r²SCAN gives the (311) surface plane of half-Heusler ScAuSn (outermost layer a half layer of Au, subsurface Sn, from the bulk band edges) an E_vac − E_CBM of 4.0 eV.
r²SCAN gives the (11-20) surface plane of rhombohedral SrGe7P12 [R-3] (outermost layer P, subsurface P and SrGe, from the bulk band edges) an E_vac − E_CBM of 3.8 eV.